When TaRuNiCu (I-4m2, tetragonal) is calculated with r2SCAN, the resistivity times mean free path, ρλ (in the basal plane) is 14.01 10⁻¹⁶ Ω m² and the resistivity times mean free path, ρλ (along c) is 6.936 10⁻¹⁶ Ω m².
We ran r2SCAN on HfPtPd2 (I4/mmm, tetragonal) and found that its resistivity times mean free path, ρλ (in the basal plane) is 19.09 10⁻¹⁶ Ω m² and its resistivity times mean free path, ρλ (along c) is 12.56 10⁻¹⁶ Ω m².
We ran r2SCAN on MgSc2C (R-3m, rhombohedral) and found that its resistivity times mean free path, ρλ (in the basal plane) is 13.27 10⁻¹⁶ Ω m² and its resistivity times mean free path, ρλ (along c) is 222.4 10⁻¹⁶ Ω m².
When TaNiRhZn (I-4m2, tetragonal) (on the lattice of TaIrRhZn) is calculated with r2SCAN (remark: doubtful: two programs disagree under PBEsol), the resistivity times mean free path, ρλ (in the basal plane) is 25.70 10⁻¹⁶ Ω m².
When MoP (P-6m2) (+0.5% biaxial strain in the (0001) plane) is calculated with PBEsol, the resistivity times mean free path, ρλ (in the basal plane) is 12.48 10⁻¹⁶ Ω m², the resistivity times mean free path, ρλ (along c) is 9.010 10⁻¹⁶ Ω m², the energy relative to the unstrained cell is 0.888 meV/atom and the mean in-plane stress, positive in tension is 1.953 GPa.
When BaPt2Ni (R-3m, rhombohedral) is calculated with r2SCAN, the resistivity times mean free path, ρλ (in the basal plane) is 8.192 10⁻¹⁶ Ω m² and the resistivity times mean free path, ρλ (along c) is 131.7 10⁻¹⁶ Ω m².
When ScZrIr2 (P4/mmm) is calculated with PBEsol, the resistivity times mean free path, ρλ (in the basal plane) is 15.54 10⁻¹⁶ Ω m² and the resistivity times mean free path, ρλ (along c) is 6.649 10⁻¹⁶ Ω m².
When Hf2VPt (P4/mmm, tetragonal) is calculated with PBEsol, the resistivity times mean free path, ρλ (in the basal plane) is 7.370 10⁻¹⁶ Ω m² and the resistivity times mean free path, ρλ (along c) is 12.05 10⁻¹⁶ Ω m².